DFT results

CaMgAg4 [C2/m]; r2SCAN; CIE 1976 lightness: 89; CIELAB a* (+ red, − green): 0.00; CIELAB b*: 7; CIE 1976 a,b chroma: 7
HgNiPuO₆ [#15]; r2SCAN+U; energy above the hull (EAH): 91 meV/atom; ρ: 8.02 g/cm3; DFT+SOC formation energy: -1.582 eV atom⁻¹
MgNi₃Zn₂ [#123]; r2SCAN (remark: metallic, and in good metals electrons carry most of the heat); K/G: 2.10; longitudinal sound velocity vL: 5.46 km/s; transverse acoustic velocity: 2.95 km/s; Debye-averaged speed of sound: 3.29 km/s; TD: 425 K; κL,min: 1.2 W/m·K
Cs₄ThO₄ [#12]; r2SCAN+rVV10; electron effective mass: 0.69 m_0
Ag₃Te₂ [#113]; r2SCAN+rVV10; wavelength at the reflectance minimum: 620 nm; reflectance at the dip minimum: 18 %
TaPd5Al2 [I4/mmm]; r2SCAN; volume per atom: 15 Å^3/atom
Ca6AlSi2 [Immm]; r2SCAN; heat of formation: -0.4 eV atom⁻¹
Rb2Pt3USe6 [Fmmm]; r2SCAN+rVV10 shifted to the HSE06 gap; theoretical energy difference ΔE (absorption onset minus band gap): 0.09 eV; direct optical absorption onset E_onset at 10 μm⁻¹: 2.96 eV; α_direct at λ = 589 nm: 2.2 per μm; theoretical maximum power conversion efficiency of a 0.5 μm thick solar cell from direct absorption: 21.2 %
Ni₅SiB [#123]; r2SCAN; average atomic basin volume of nickel from Bader analysis: 10.3 Å3; average atomic basin volume of silicon from Bader analysis: 10.5 Å3; average atomic basin volume of boron from Bader analysis: 7.5 Å3
Hf₂Se₃ [#15]; r2SCAN; spectral reflectance R(λ) at 450 nm: 22 %; spectral reflectance R(λ) at 550 nm: 21 %; spectral reflectance R(λ) at 633 nm: 33 %; spectral reflectance R(λ) at 650 nm: 39 %
TiMoSi [#62]; r2SCAN; magnitude of the Mo quadrupole coupling constant: 3.21 MHz; highest nuclear quadrupole resonance frequency of molybdenum: 0.936 MHz; Si-site Vzz: -2.68 ×10²¹ V/m²; η of the EFG at Si: 0.13
Ni₂SnBi [#59]; r2SCAN; hyperbolic bandwidth: 0.00 eV; mean imaginary part of the interband dielectric function from 800 to 2500 nm: 39
C₁₉H₁₈N₂ [#2]; r2SCAN with spin–orbit coupling; valence-band spin splitting Δv: 0.00 meV; linear-in-k valence-band spin-splitting parameter: 0.00 eV Å; spin-orbit-induced spin splitting in the conduction band: 0.00 meV; spin-splitting strength α in the conduction band: 0.00 eV Å
BaIn₄Se₇ [#31]; r2SCAN with spin–orbit coupling; SOC-corrected r2SCAN band gap: 1.65 eV
La₂O₃ [#148]; r2SCAN; hole effective mass in the ab plane: 1.8 m_0; effective hole mass along the crystallographic c axis: 5.9 m_0
Pb4SBr6 [Cm]; r2SCAN+rVV10 shifted to the HSE06 gap; static index of refraction (electronic only): 2.43; electronic dielectric constant: 5.90; 589 nm refractive index: 2.59; birefringence in the long-wavelength limit: 0.060; birefringence (λ = 589 nm): 0.067; Abbe number (νd): 12